DFT results

an O vacancy in a stack of amorphous Al2O3 between TiN(001) electrodes, 6.8 Å from the electrode's outer plane at interface 2, in the amorphous Al2O3, at a site bonded to 3 Al, 8.6×10¹³ per cm² by LAK (remark: one site in one model; unstable Bader basins) => number of Bader electrons that the electrode gains from the defect 0.01
F on O's site in a stack of amorphous SiO2 between Pt(111) electrodes, 2.2 Å from the electrode's outer plane at interface 1, at a site bonded to 2 Pt + 1 Si, 9.9×10¹³ per cm² by r2SCAN (remark: one site in one model) => number of Bader electrons that the electrode gains from the defect 0.43, length of the F atom's shortest bond, to Si 1.58 Å, Bader charge of the F atom -0.88 e
interstitial H in a stack of amorphous HfO2 and amorphous SiO2 between TiN(001) electrodes with 1.7 more O per nm², 10.4 Å from the electrode's outer plane at interface 2 (with the amorphous SiO2) and 0.5 Å from the boundary between the oxides, in the amorphous SiO2, 8.6×10¹³ per cm² by HSE06 (remark: one site in one model) => number of Bader electrons that the electrode gains from the defect -0.51, length of the H atom's shortest bond, to Si 1.47 Å, Bader charge of the H atom -0.71 e
one N atom replacing O in a W(110)/m-HfO2(010)/W(110) heterostructure enriched in O by 5.6 atoms/nm², 1.7 Å from the electrode's outer plane at interface 1, at a site bonded to 2 Hf + 2 W, 9.4×10¹³ per cm² by PBEsol (remark: one site in one model) => number of Bader electrons that the electrode gains from the defect -0.28, Bader charge of the N atom -1.51 e
substitutional H_O in the a-HfO2-based stack between TiN(001) electrodes, O excess 5.2 nm⁻², 2.6 Å from the electrode's outer plane at interface 1, at a site bonded to 1 Hf + 1 Ti, 8.6×10¹³ per cm² by LAK (remark: one site in one model; the defect moves or rebonds away from this site) => number of Bader electrons that the electrode gains from the defect 1.17, Bader charge of the H atom 0.60 e
V_O in Ru(0001)/a-HfO2/Ru(0001), 3.3 Å from the electrode's outer plane at interface 2, in the amorphous HfO2, at a site bonded to 3 Hf, 10.5×10¹³ per cm² by r2SCAN (remark: one site in one model) => number of Bader electrons that the electrode gains from the defect 0.92, shortest distance across the vacancy, Hf-Hf 3.60 Å
O vacancy (V_O) in an MIM stack of amorphous Ta2O5 with TiN(001) electrodes, 5.2 more O atoms/nm², 4.4 Å from the electrode's outer plane at interface 1, in the amorphous Ta2O5, at a site bonded to 2 Ta, 8.6×10¹³ per cm² by LAK (remark: one site in one model; includes another atom's leaving its site) => number of Bader electrons that the electrode gains from the defect 0.84
Ti on Al's site in a stack of amorphous Al2O3 between Mo(110) electrodes, 2.6 Å from the electrode's outer plane at interface 1, at a site bonded to 4 O, 8.9×10¹³ per cm² by PBEsol (remark: one site in one model) => number of Bader electrons that the electrode gains from the defect 0.24, Bader charge of the Ti atom 1.94 e